Calculations on a substitutional Sr impurity at the Zr site neighboring a substitutional Ta impurity at the Zr site (Sr_Zr–Ta_Zr) in baddeleyite (ZrO2) (charge 0, spin 1/2, about C1 symmetry, nucleus: Zr with 7 O at 2.04 to 2.24 Å, 3.13 Å from the atom with the most spin) with DFT-HSE06 (remark: this charge is never the stable one; the isotropic part lacks core polarization) yield an axial hyperfine parameter b of ⁹¹Zr (defined by A∥ = a + 2b) of 0.18 MHz.